{"compound": "orthorhombic potassium monophosphide (KP)", "space_group": "P2₁2₁2₁", "method": "r²SCAN+rVV10 and r²SCAN", "maximum e33 over all directions [C m⁻²]": 0.09, "absolute value of the hydrostatic piezoelectric charge coefficient [pC/N]": 0.0, "largest electromechanical coupling k_t² [%]": 0.3, "square of the largest thickness-shear coupling factor k [%]": 2.4, "thin-film piezo coefficient e31f (max.) [C m⁻²]": 0.26, "maximum harvesting FOM (e31,f)²/(ε_0ε_r) [GPa]": 0.84}
{"compound": "monoclinic CuBiO₂", "space_group": "P2₁/m", "method": "r²SCAN+rVV10", "specific heat at constant volume at 298 K [kJ/(kg K)]": 0.275}
{"compound": "HoMnO3", "space_group": "Pnma", "system": "at 300 K", "method": "r²SCAN+U", "a-axis κph within one 100 nm crystallite [W/(m K)]": 3.3, "intragranular κ_lat along the b axis (grain size 100 nm) [W/(m K)]": 4.6, "single-grain lattice thermal conductivity κl (c axis, 100 nm grain) [W/(m K)]": 3.6}
{"compound": "monoclinic MgCuAs₂O₇", "space_group": "P2₁/c", "system": "at 300 K", "method": "DFT-r2SCAN", "a-axis κph within one 100 nm crystallite [W/(m K)]": 2.1, "intragranular κ_lat along the b axis (grain size 100 nm) [W/(m K)]": 2.1, "single-grain lattice thermal conductivity κl (c axis, 100 nm grain) [W/(m K)]": 2.0}
{"compound": "Cs4PaO2(CO3)3", "space_group": "C2/c", "method": "DFT-r2SCAN", "mean on-site force constant Φii of Cs [N/m]": 32, "mean on-site force constant Φii of Pa [N/m]": 470, "mean on-site force constant Φii of C [N/m]": 809, "mean on-site force constant Φii of O [N/m]": 314}
{"compound": "orthorhombic AlSrB₃O₇", "space_group": "Cmme", "method": "DFT-r2SCAN", "electronic dielectric constant": 3.01, "lattice contribution to the static dielectric constant": 5.88, "n": 1.74, "refractive index anisotropy (Δn)": 0.011, "R (below Eg)": 0.072, "electronic polarizability αe [Å³ per formula unit]": 10.1}
{"compound": "orthorhombic GaHo₃O₆", "space_group": "Cmc2₁", "method": "DFT-r2SCAN", "remark": "4f levels left out", "calculated nonpolar reference bandgap [eV]": 2.41}
{"compound": "triclinic SnInFe₂O₆", "space_group": "P1", "system": "at 300 K", "method": "r²SCAN+U", "third- to second-order force ratio F3/F2 in percent at classical thermal displacements": 16, "4ph percentage of the scattering rate of heat-carrying modes": 4, "off-diagonal contribution to lattice thermal conductivity in percent": 4}
{"compound": "orthorhombic AlCa₂F₇", "space_group": "Pnma", "method": "DFT-r2SCAN", "linear strain along a (%) per 1% increase in volume": 0.41, "percentage b-axis strain at 1% volumetric strain": 0.32, "relative change in cell parameter c (%) for a relative volume change of 1%": 0.27}
{"compound": "double perovskite TaCrCa₂O₆", "method": "r²SCAN+U and HSE06", "frequency of the highest polar LO mode [cm⁻¹]": 783}
{"compound": "hexagonal Pb₃Cd₃B₄O₁₂", "space_group": "P6₃/m", "method": "DFT-r2SCAN", "wavenumber ν̃ of the most intense IR line [cm⁻¹]": 1199, "infrared intensity IIR of the strongest IR-active phonon [km/mol]": 4621, "total IR intensity [km/mol]": 18673, "frequency of the highest polar LO mode [cm⁻¹]": 1355}
{"compound": "tetragonal SnNi₂Sc₂", "space_group": "P4/mbm", "method": "DFT-r2SCAN", "elastic compliance sum S11 + S12 at 0 K [1/TPa]": 7.21, "0 K compliance matrix element S13 [1/TPa]": -4.68, "0 K compliance matrix element S33 [1/TPa]": 13.5}